{"compound": "a-InGaZnO4 model prepared by cooling at 270 K/ps", "system": "O atom (bonded to 1 In and 2 Ga; 3.56 Å from the defect) at interstitial H (charge -1; as H on metal; nearest metals In at 1.8 Å, In at 2.8 Å, Zn at 3.1 Å, Ga at 3.1 Å and Zn at 3.3 Å)", "method": "r2SCAN meta-GGA", "remark": "not checked against measurements; a learned potential made the glass; usually not the lowest form at this charge; without the cell's charged background, about 0.2 eV higher per unit of positive charge; with the core hole its sign may differ", "initial-state chemical shift of the O 1s binding energy from its mean in the defect-free film [eV]": -0.05, "O 1s binding energy shift in the initial-state approximation, relative to the same atom without the defect [eV]": -0.02}